First-principles data

crystal, space group, case, theory, remark, result
wurtzite Al0.67Sc0.33N(0001) film sandwiched between two Mo(110) electrodes under short-circuit boundary conditions, -, "8 cation planes thick, ordered alloy with zigzag chains of the rarer cation, bcc Mo strained to fit the film, abrupt single-domain model, with Ru in place of the metal of the electrode's first plane at its top interface, polarized away from the top interface, planes counted from the interface that the polarization points away from", r2SCAN+rVV10, not checked against measurements; an electrode reconstructed, mean cation Bader charge in cation plane 1 2.20 e; mean cation Bader charge in cation plane 2 2.23 e; mean cation Bader charge in cation plane 3 2.23 e; mean cation Bader charge in cation plane 4 2.22 e; mean cation Bader charge in cation plane 5 2.22 e; mean cation Bader charge in cation plane 6 2.22 e
the reaction cyclo[C(CH)CCCHCH]* → CHC(C)CHCHC* on Al-terminated Ni2Al3(10-11), -, -, rev-vdW-DF2, "the saddle has no imaginary mode on a rigid slab; the barrier may be too low, as DFT didn't follow the whole path", C-C distance in the transition state (breaking bond) 2.45 Å; net Bader charge on the adsorbate in the transition state -4.26 e; zero-point correction to the forward barrier -0.06 eV
Ti5Si3, "P63/mcm, No. 193", "solute Bi atoms, element-rich limits at μ_i = μ_i(pure element) or where a vacancy formation energy reaches zero, other compounds neglected", optB86b-vdW on r2SCAN geometries, the same calculation in r2SCAN missed its lab check, "equilibrium activation energy of diffusion by Ti vacancies, from its most stable site (Ti-rich) 7.98 eV; equilibrium activation energy of diffusion by Ti vacancies, from its most stable site (Si-rich) 3.60 eV"
N vacancy close to the Al0.25Ga0.75N(0001)/Al2O3 interface, -, "distance from interface 1 1.5 Å, within Al0.25Ga0.75N, (0001) Ga-face in contact with Al2O3", HISS, one site in one model; a metastable level in HSE06; the defect moves or rebonds away from this site; includes a wider rearrangement of the stack; an unsure charge correction; the same calculation in HSE06 missed its lab check, transition level above valence band of Al0.25Ga0.75N (+3/+2) 3.59 eV; transition level above valence band of Al0.25Ga0.75N (+2/+1) 2.15 eV
Ti interstitial in a-Si3N4, -, "0 charge state, average over supercells", DD-PBE0 on r2SCAN geometries, not checked against measurements; a learned potential made the glass; the guest binds to a flaw of the glass in some cells; a lower path may be missing; charge or spin leaves the guest in some cells, barrier to migrate 10 Å from its lowest site 4.12 eV
amorphous In-Ga-Zn oxide (In:Ga:Zn = 1:3:6), -, "Zn atom (bonded to 4 O; 3.92 Å from the defect) at an O vacancy holding two H (charge +2; as one H on metal and a hydroxyl; the missing O was bonded to 2 Ga and 1 Zn; nearest metals Ga at 1.8 Å, Ga at 1.9 Å, Zn at 2.6 Å, Zn at 3.2 Å and Ga at 3.4 Å)", r²SCAN, "such values missed their lab check; a learned potential made the glass; the sign means little, as η is near 1", quadrupole coupling C_Q of ⁶⁷Zn 11.8 MHz; field-gradient asymmetry η 0.93
MgO, -, "sodium–vacancy complex (NaMg–VMg), charge 0, spin 3/2, about Cs symmetry, nucleus: Mg with 6 O at 2.00 to 2.22 Å, 4.7 Å from the atom with the most spin", DD-PBE0 on HSE06 geometries, the isotropic part lacks core polarization, isotropic ²⁵Mg hyperfine coupling a 1.80 MHz; axial ²⁵Mg hyperfine coupling b (A∥ = a + 2b) -0.32 MHz
"fluorinated α-Al2O3(0001), with 10.2 F per nm²", -, "ligand transfer F* + BBr3 → Br* + BFBr2, which hands Br to a top Al atom (originally bonded to 2 O and 2 F), 1.37 nm² cell", r2SCAN+rVV10, the starting site has a lower form, length of the new Br-Al bond in the product 2.21 Å